{"formula": "Tl2Pb(SeO4)2", "sg": "#166", "case": "(11-20) facet, top layer 2 O, then Tl2PbSe2O4, from the bulk band edges", "xc": "HSE06 hybrid DFT", "conduction band minimum below the vacuum level [eV]": 2.83}
{"formula": "PtSiSb", "sg": "Pbca", "case": "Si vacancy, in the growth that favours it most", "xc": "r2SCAN with HSE06 band edges", "charge-state 0 formation energy (EF at the VB maximum) [eV]": 2.42, "charge-state -1 formation energy (EF at the VB maximum) [eV]": 2.75, "charge-state -2 formation energy (EF at the VB maximum) [eV]": 3.23}
{"formula": "Ca3Fe3SbSi2O14", "sg": "#150", "case": "(10-10) facet, top layer O, then Ca, from the bulk band edges", "xc": "HSE06 hybrid DFT", "conduction band minimum below the vacuum level [eV]": 4.41}
{"formula": "V2O5", "sg": "#62", "case": "(100) facet, top layer O, then VO2, from the bulk band edges", "xc": "r2SCAN+rVV10", "VBM depth below vacuum [eV]": 8.87}
{"formula": "MoS2", "sg": "P63/mmc", "case": "Nb on Mo's site", "xc": "r2SCAN+rVV10 with HSE06 band edges", "remark": "further charges may be stable; The perfect crystal gains by a distortion that a defect or a carrier set off in another calculation, so it is probably unstable at 0 K, and these numbers are for the undistorted form", "zero-phonon line (ZPL) for electron capture at q = 0 [eV]": 1.30, "structural relaxation energy after a defect of charge 0 captures an electron [eV]": 0.02, "emission maximum assuming radiative electron capture by a center of charge 0 [eV]": 1.29, "emission FWHM at 300 K for electron capture in charge state 0 [eV]": 0.07}
{"formula": "AgMoO2(PO4)", "sg": "#14", "case": "F dopant on an O site (F_O), 4e site at (0.04, 0.16, 0.76), most favorable growth conditions for the defect", "xc": "r2SCAN with HSE06 band edges", "midgap formation energy [eV]": -0.13}
{"formula": "ordered Mg0.25Cd0.75O", "sg": "#215", "case": "O monovacancy (V_O)", "xc": "r2SCAN with HSE06 band edges", "remark": "further charges may be stable", "E(2+/0) - E_VBM [eV]": 1.27, "E_CBM - E(2+/0) [eV]": 0.56}
{"formula": "zinc-blende ZnS", "sg": "#216", "case": "Cu dopant on a Zn site (Cu_Zn)", "xc": "HSE06 hybrid DFT", "remark": "further charges may be stable", "emission FWHM at 300 K for electron capture in charge state 0 [eV]": 0.29}
{"formula": "Pb2CdO2Cl2", "sg": "#12", "case": "(20-3) facet, top layer Pb, then O, Cl and O, from the bulk band edges", "xc": "HSE06 hybrid DFT", "conduction band minimum below the vacuum level [eV]": 2.83}
{"formula": "Cu2BeSiSe4", "sg": "I-42m", "case": "Al on Si's site, in the growth that favours it most", "xc": "r2SCAN with HSE06 band edges", "midgap formation energy [eV]": -0.25}
{"formula": "monoclinic HfO2", "sg": "P21/c", "case": "Ba on Hf's site next to Nb on Hf's site", "xc": "r2SCAN meta-GGA", "metastable E(0/-) - E_VBM [eV]": 0.72}
{"formula": "Sc2GeSe4", "sg": "#227", "case": "Mg dopant on a Sc site (Mg_Sc)", "xc": "HSE06 hybrid DFT", "E(0/-) - E_VBM [eV]": 0.01, "E_CBM - E(0/-) [eV]": 1.23}